Computed values

1. Pd<sub>2</sub>CuSn<sub>4</sub> [R-3m]: r2SCAN+SOC density of states N(E) averaged over approximately E<sub>F</sub> ± 0.2 eV 0.350 states/eV per atom